Computed values

cubic aluminum (Fm-3m), cleavage along a (111) plane doped with Ta at Al sites, 1 Ta per 4 primitive in-plane unit cells (planar density 3.63 × 10¹⁴ cm⁻²), electrically neutral cell, fracture plane between layers initially 2.30 Å apart
functional: PBEsol on rescaled r²SCAN geometries
remark: not checked against measurements
change in the rigid work of separation per Ta atom (from the pure crystal's): 0.77 eV
peak traction (in rigid separation, estimated at r2SCAN's peak opening): 15.3 GPa
relative change in the peak traction (from the pure crystal's, estimated at r2SCAN's peak opening): 25.6 %